With vdW-DF3-opt1, we obtain for Cd2ZnNi2Pd [I4mm] (remark: doubtful: it includes the strain energy of another functional's geometry) a ΔH_mix relative to PdNi2Zn3 (P4/mmm) and PdNi2Cd3 (P4/mmm) of 31.10 meV atom⁻¹.